First-principles data

| formula | case | functional | remark | result |
|---|---|---|---|---|
| gas-phase reaction Hf(CH3O)(MeCp)2(CH3) + cyclo[NHSiH2NHSiH2] → Hf(cyclo[NSiH2NHSiH2])(MeCp)2(CH3) + CH3OH | second reactant: a molecular model of a silazane ring of two Si; surface modeled: silicon nitride | ωB97X-D3(BJ) | - | newly formed Hf–N bond distance in product 1 2.07 Å; Mayer bond order of the new Hf-N bond in the first product 0.97; Hirshfeld charge of Hf in the first product 0.56 e; length of the new hydrogen–oxygen bond in the second reaction product 0.96 Å; Mayer bond order (MBO) of the newly formed H–O bond in the second product 0.98 |
| intermediate in the aqueous cleavage of the Hf-N bond of Hf(OH)3-NH2 (a cluster model of the oxidised surface of a nitride of Hf) by HCl | 3 further explicit waters, etchant at 1 mol/L, its parts already together, a path on which the metal first binds the new group; at this point: with the bond whole and a new group other than water on the metal | B3LYP-D4/C-PCM | - | interatomic distance r(Hf-N) for the bond to the departing group 2.384 Å; length of the new Hf-Cl bond 2.567 Å; angle of the new bond relative to the bond to the leaving group 82 ° |
| gaseous Hf(NMe2)⁺ | singlet, cation of: (dimethylamido)hafnium | ωB97X-D3(BJ) | - | d(Hf–N) 1.903 Å |
| gaseous Hf(NMe2)2(OH)2 | name: bis(dimethylamido)dihydroxohafnium | ωB97X-D3(BJ) | - | central atom–ligand distance d(Hf–N) 2.044 Å; central atom–ligand distance d(Hf–O) 1.948 Å; angle subtended at Hf by two N atoms 105 °; θ_min(N–Hf–O) 105 °; θ_max(N–Hf–O) 114 °; angle subtended at Hf by two O atoms 113 ° |
| the transition state of the gas-phase reaction Hf(N(CH3)2)3Cp + Si(NH2)4 → Hf(NHSi(NH2)3)(N(CH3)2)2Cp + HN(CH3)2 | singlet path; second reactant: a molecular model of an amino group; surface modeled: silicon nitride | ωB97X-D3(BJ) | another of the model's groups binds in the highest saddle, which may lie too low | breaking Hf–N bond length 2.35 Å; Mayer bond order of the scissile hafnium–nitrogen bond 0.56; breaking H–N bond length 1.21 Å; Mayer bond order of the scissile hydrogen–nitrogen bond 0.49; Hf-N distance (forming bond) 2.40 Å; Hf–N Mayer bond order (forming bond) 0.54 |
| gas-phase reaction HfCpCl3 + Si(NH2)4 → Hf(NH2)CpCl2 + SiCl(NH2)3 | second reactant: a molecular model of an amino group; surface modeled: silicon nitride | ωB97X-D3(BJ) | - | newly formed Hf–N bond distance in product 1 2.02 Å; Mayer bond order of the new Hf-N bond in the first product 1.19; Hirshfeld charge of Hf in the first product 0.59 e; length of the new silicon–chlorine bond in the second reaction product 2.07 Å; Mayer bond order (MBO) of the newly formed Si–Cl bond in the second product 1.10; Si Hirshfeld charge (product 2) 0.44 e |
| transition state of the gas-phase silylation Hf(N(CH3)2)4 + SiH4 → Hf(N(CH3)2)3(SiH3) + HN(CH3)2 | singlet-state reaction | ωB97X-D3(BJ) | - | breaking Hf–N bond length 2.20 Å; Mayer bond order of the scissile hafnium–nitrogen bond 0.58; breaking H–Si bond length 1.85 Å; Mayer bond order of the scissile hydrogen–silicon bond 0.50; Hf-Si distance (forming bond) 3.03 Å; Hf–Si Mayer bond order (forming bond) 0.41 |
| the gas-phase reaction Hf(CH3)2Cp2 + cyclo[NHSiH2NHSiH2] → Hf(cyclo[NSiH2NHSiH2])(CH3)2Cp + CpH | second reactant: a molecular model of a silazane ring of two Si; surface modeled: silicon nitride | ωB97X-D3(BJ) | - | newly formed Hf–N bond distance in product 1 2.03 Å; Mayer bond order of the new Hf-N bond in the first product 0.99; Hirshfeld charge of Hf in the first product 0.67 e; length of the new hydrogen–carbon bond in the second reaction product 1.11 Å; Mayer bond order (MBO) of the newly formed H–C bond in the second product 0.92 |
| gaseous Hf(NMe2)3(OMe) | - | PBE0-D3(BJ) | - | d_Hf-N (central atom-ligand bond) 2.032 Å; d_Hf-O (central atom-ligand bond) 1.928 Å; IAO partial charge of the central Hf atom 1.42 e; net Bader charge on the Hf center 2.50 e |
| gaseous Hf(NMe2)2(OH) | name: bis(dimethylamido)(hydroxo)hafnium | ωB97X-D3(BJ) | - | central atom–ligand distance d(Hf–N) 2.034 Å; d(Hf–O) 1.946 Å; angle subtended at Hf by two N atoms 122 °; θ_min(N–Hf–O) 116 °; θ_max(N–Hf–O) 123 ° |
| gaseous Hf(NMe2)3⁻ | singlet, anion of: tris(dimethylamido)hafnium | ωB97X-D3(BJ) | more diffuse functions might bind the anion more | central atom–ligand distance d(Hf–N) 2.074 Å; minimum N-Hf-N angle 119 °; largest N–Hf–N bond angle 120 ° |
| intermediate of the gas-phase reaction Hf(N(CH3)2)3Cp + SiH(NH2)3 → HfH(N(CH3)2)2Cp + Si(NH2)3(N(CH3)2) | singlet, with both the old and the new bonds; second reactant: a molecular model of a hydride on nitride; surface modeled: silicon nitride | ωB97X-D3(BJ) | - | Hf–N separation for the bond that undergoes scission in the reaction 2.42 Å; Hf–N Mayer BO (bond cleaved in the reaction) 0.34; Si–H separation for the bond that undergoes scission in the reaction 1.67 Å; Si–H Mayer BO (bond cleaved in the reaction) 0.54; Hf–H separation for the bond created by the reaction 2.01 Å; Mayer bond order of the Hf–H bond formed in the reaction 0.40 |